Compound & Space group & System & Functional & Remark & Result \\
\hline
IrRu$_3$ & R-3m & - & SevenNet-0 (machine-learned potential) & - & formation energy 0.0 eV/atom \\
LuY$_2$O$_4$Cl & P4/mmm & with the lattice vectors of SmY$_2$O$_4$Cl & PBE & - & calculated smallest direct gap 2.424 eV \\
AgBiO$_2$ & C2/m & - & r2SCAN & doubtful: it includes the strain energy of another functional's geometry & energy relative to the P4mm structure -182.9 meV/atom \\
ScY & R-3m & - & WC & - & density of states within about 0.2 eV of the Fermi level 1.710 states/eV per atom; mean Fermi velocity 2.614 10⁵ m/s \\
HfZr$_2$TiO$_8$ & P2 & +0.75% [010]/[001] shear strain & PBEsol+U & doubtful & hole mass (harmonic mean over directions) 2.977 m_e \\
Ga2SiO5 & Pnma & -1% biaxial strain in the (010) plane & PBE & - & lattice constant a 7.943 Å; lattice constant b 6.026 Å; lattice constant c 7.727 Å; density 4.445 g/cm³; mean distance to the nearest neighbour 1.718 Å; shortest distance from Ga to its first shell of neighbours 1.801 Å \\
Re3FeSi4 & R3 & - & PET-OMat-S (machine-learned potential) & - & volume 13 Å³/atom \\
CoFeF$_4$ & Cmmm & - & SevenNet-0 (machine-learned potential) & - & volume 13 Å³/atom \\
MgTiO3 & P4mm & - & SevenNet-l3i5+D3(BJ) (machine-learned potential) & doubtful: the cell is unstable against strain in DFT & elastic constant C11 175.0 GPa; elastic constant C12 35.14 GPa; elastic constant C13 44.12 GPa; elastic constant C33 90.79 GPa; elastic constant C44 -53.56 GPa \\
AgLi$_2$F$_3$ & I4/mmm & with the lattice vectors of NaLi$_2$F$_3$ & PBE & - & mean distance to the nearest neighbour 1.944 Å; mean distance from the Ag site to its 6 nearest neighbours 2.241 Å \\
MoTe2 & - & sheet, +2.4% biaxial strain in its plane & PBE & - & lowest optical phonon at the zone centre (negative if imaginary) 112.4 cm⁻¹ \\
CsO & Immm & - & HSE06@PBE & - & calculated smallest direct gap 3.292 eV \\
Ag$_2$TaNbO$_6$ & R3 & (11-20) biaxial strain, ε = +2.4% & r2SCAN & - & volume 12 Å³/atom \\
InGaO3 & Cm & +1.2% biaxial strain in the (001) plane & PBE & - & mean electron effective mass 0.19 m_e \\
PbLaNi$_2$S$_6$ & Fm-3m & - & PET-OMat-S (machine-learned potential) & - & shear modulus (Hill average) 11.80 GPa; Young's modulus (Hill average) 33.85 GPa; elastic constant C11 122.4 GPa; elastic constant C12 67.53 GPa; elastic constant C44 6.16 GPa; Poisson's ratio (Hill average) 0.434 \\
CrNiSe$_2$ & P-3m1 & - & r2SCAN & - & density of states within about 0.2 eV of the Fermi level 0.296 states/eV per atom; spin polarisation near the Fermi level 97.62 %; largest spin moment on one atom 3.001 μB \\